TASK gives vacant O site near the boundary between non-crystalline Al2O3 and non-crystalline SiO2 (2-coordinated site (all Al) in amorphous Al2O3, 1.2 Å away from interface 2) (remark: one site in one model; shallow levels aren't counted; includes a wider rearrangement of the stack; a lower structure may be missing) a lowest-formation-energy charge state with the Fermi level at the valence band edge of amorphous Al2O3 of 2 e and a defect charge state with the Fermi level at the conduction band edge of amorphous Al2O3 of 0.00 e.